{"formula": "KAgGeCl₆", "sg": "#216", "xc": "vdW-DF", "lowest zone-centre optic mode frequency (negative when imaginary) [cm-1]": -87.78}